When V_Fr[0] in Fr2HgF6 in Fm-3m, #225 (36-atom cell) is calculated with MS-PBEl (remark: doubtful: the average over energy may be far from the value at the Fermi level itself, and can even change the other way), the D(E) averaged from about 0.4 eV below to about 0.4 eV above E_F is 0.635 states/eV per atom.

When Ba2PdZn4Ge3 in C222, #21 is calculated with optPBE-vdW, the D(E) averaged from about 0.4 eV below to about 0.4 eV above E_F is 0.291 states/eV per atom.

When Ti5Ta5W2 in C2/m, #12 is calculated with r2SCAN+SOC, the D(E) averaged from about 0.4 eV below to about 0.4 eV above E_F is 1.272 states/eV per atom.

When Cu4ZnAl3 in Pmma, #51 is calculated with DFT (PBEsol), the D(E) averaged from about 0.4 eV below to about 0.4 eV above E_F is 0.212 states/eV per atom.

When Pb substituting for Sn (11-fold site) in Pd2Sn in P-62m (16.7% Pb) is calculated with HISS, the D(E) averaged from about 0.4 eV below to about 0.4 eV above E_F is 0.214 states/eV per atom.

When a neutral F interstitial in CaNbSi2O7 in C2 (33-atom cell) is calculated with r2SCAN+D3(BJ)-ATM, the D(E) averaged from about 0.4 eV below to about 0.4 eV above E_F is 0.480 states/eV per atom.

When Si_As (4-fold site) in YCuAs2 in C2/m, #12 (1 in 16) is calculated with DFT (PBEsol) (remark: doubtful: the cells may differ in a second way, such as a distortion that only some of them made, so their differences needn't come from the stated change), the D(E) averaged from about 0.4 eV below to about 0.4 eV above E_F is 0.247 states/eV per atom.

We ran DFT (PBEsol) on Cd_Ti in Ti3AlC in R-3m, #166 (1 in 21) and found that its D(E) averaged from about 0.4 eV below to about 0.4 eV above E_F is 0.663 states/eV per atom.

We ran hybrid DFT (HSE06) on Nb4AlC2 in Cmcm, #63 and found that its D(E) averaged from about 0.4 eV below to about 0.4 eV above E_F is 0.331 states/eV per atom.

When C_i[0] in Ti2Ta5 in I4/mmm, #139 (35-atom cell) is calculated with BEEF-vdW, the D(E) averaged from about 0.4 eV below to about 0.4 eV above E_F is 1.402 states/eV per atom.

We ran DFT (r2SCAN) on Al_Fe in FePdNi2N in P4/mmm, #123 (1 in 6) and found that its D(E) averaged from about 0.4 eV below to about 0.4 eV above E_F is 0.688 states/eV per atom, its spin polarization near E_F is -54.56 %, its M_tot per cell is 21.37 μ_B and its maximum atom-resolved spin moment is 3.004 μ_B.

We ran DFT (r2SCAN) on N_i[0] in Ta2W3Mo2 in C2/m, #12 (28-atom cell) and found that its D(E) averaged from about 0.4 eV below to about 0.4 eV above E_F is 0.485 states/eV per atom.

We ran DFT (LDA) on Hf_Ni[0] in HfPt2NiSi4 in Pm, #6 (32-atom cell) and found that its D(E) averaged from about 0.4 eV below to about 0.4 eV above E_F is 0.402 states/eV per atom.

We ran rev-vdW-DF2 on Cd substituting for Au (next to 8 Au, 3 In and 1 Pd) in PdAu3In2 in C2/m (1 in 18) and found that its D(E) averaged from about 0.4 eV below to about 0.4 eV above E_F is 0.321 states/eV per atom.

We ran DFT (PBEsol) on CaAu5 in P6/mmm, #191 (remark: doubtful) and found that its D(E) averaged from about 0.4 eV below to about 0.4 eV above E_F is 0.374 states/eV per atom.

We ran HISS on H_i[0] in IrPt3 in Pm-3m, #221 (32-atom cell) and found that its D(E) averaged from about 0.4 eV below to about 0.4 eV above E_F is 0.886 states/eV per atom.

When Mn4FeNi3Ge4 in Imm2 is calculated with DFT (PBEsol), the D(E) averaged from about 0.4 eV below to about 0.4 eV above E_F is 0.710 states/eV per atom, the spin polarization near E_F is -12.05 %, the maximum atom-resolved spin moment is 2.603 μ_B and the energy of mixing ΔE_mix (reference states: MnFeGe and MnNiGe, both in space group P63/mmc) is -5.501 meV/atom.

When V_Ga[0] (site 2 of 3) in Ba2PdZn3Ga4 in P-4m2, #115 (30-atom cell) is calculated with DFT (PBEsol), the D(E) averaged from about 0.4 eV below to about 0.4 eV above E_F is 0.520 states/eV per atom.

When O_i[0] in Ti2Pt in I4/mmm, #139 (27-atom cell) is calculated with DFT (r2SCAN), the D(E) averaged from about 0.4 eV below to about 0.4 eV above E_F is 0.652 states/eV per atom.

When V_Sr[0] in Sr3AuIn3Ge2 in P31m, #157 (27-atom cell) is calculated with EV93, the D(E) averaged from about 0.4 eV below to about 0.4 eV above E_F is 0.369 states/eV per atom.

When LaAuBi2 in P4/nmm, #129 is calculated with DFT (PBEsol), the D(E) averaged from about 0.4 eV below to about 0.4 eV above E_F is 0.427 states/eV per atom.

We ran r2SCAN+D3(BJ)-ATM on v_V[0] in V3Ag2SbS6 in P-62m, #189 (36-atom cell) and found that its D(E) averaged from about 0.4 eV below to about 0.4 eV above E_F is 0.487 states/eV per atom.

We ran MS2 on P_B in AlB2-type TaB2 (1 in 16) and found that its D(E) averaged from about 0.4 eV below to about 0.4 eV above E_F is 0.345 states/eV per atom.

When Pb substituting for In in Mg6InSn in P4/mmm (1 in 8) is calculated with r2SCAN+SOC (remark: doubtful), the D(E) averaged from about 0.4 eV below to about 0.4 eV above E_F is 0.423 states/eV per atom.